Calculated properties

| Compound | Space group | Functional | Remark | Energy of formation [eV/atom] | observed |
|---|---|---|---|---|---|
| CdHgSeTe | P3m1 | DFT (LDA) | doubtful: it includes the strain energy of another functional's geometry | -0.25 | - |
| TlGaP2 | R3m, #160 | MACE-MPA-0 (machine-learned potential) | - | -0.07 | - |
| In3GaSe3S | P3m1 | PBE+D3(BJ) | - | -0.51 | - |
| GeSnSTe | P4/mmm, #123 | DFT-PBE | - | -0.17 | - |
| Nb2Si3C5 | R3m, #160 | DFT-PBE | doubtful: it includes the strain energy of another functional's geometry | -0.04 | - |
| Ba3CaTa2O9 | P63/mmc, #194 | DFT-PBEsol | - | -3.13 | - |
| ordered In0.4Al0.6N | R3m, #160 | PET-OMat-S (machine-learned potential) | - | -0.74 | - |
| Gd2Pd7Si3 | P6/mmm, #191 | PBE+U | - | -0.73 | - |
| LaSi2NbO8 | I-4m2 | DFT-PBE | - | -2.75 | - |
| Gd3O4Br | Cmcm, #63 | PBE+U | - | -3.66 | - |
| AlBNP | P-6m2, #187 | DFT (LDA) | - | -0.54 | - |
| HfSn3O8 | I-42m | SevenNet-l3i5 (machine-learned potential) | - | -1.99 | - |
| MgAuGa | I-4m2, #119 | DFT-PBEsol | - | -0.10 | - |
| Y3AlN4 | R-3m, #166 | PBE+SOC | doubtful: it includes the strain energy of another functional's geometry | -1.45 | - |
| CuZr | Cm, #8 | SCAN | doubtful: it includes the strain energy of another functional's geometry | -0.20 | - |
| ordered NaBa1.5Sr1.5 | R3m, #160 | SevenNet-0 (machine-learned potential) | - | 0.01 | - |
| ScB2N3 | Cmcm, #63 | SevenNet-0 (machine-learned potential) | doubtful: it includes the strain energy of another functional's geometry | -0.93 | - |
| Pt2HgTe3 | P-3m1, #164 | DFT-PBEsol | - | -0.31 | - |
| TiNbCo4 | F-43m, #216 | DFT-r2SCAN | doubtful | -0.14 | - |
| NaGaOS | P3m1, #156 | SevenNet-l3i5 (machine-learned potential) | - | -0.92 | - |
| BaCaTi2O6 | I-42m, #121 | DFT-PBE | doubtful: it includes the strain energy of another functional's geometry | -3.06 | - |
| Sr5Mo5Si6 | Cm, #8 | DFT-r2SCAN | doubtful: it includes the strain energy of another functional's geometry | 0.05 | - |
| GaN | - | DFT-r2SCAN | - | -0.61 | formation enthalpy -37.7 kcal/mol (standard heat of formation extracted from N2 equilibrium pressure curve, equilibrium N2 pressure) |
| BaGa2H2 | P-3m1 | DFT-r2SCAN | - | -0.55 | - |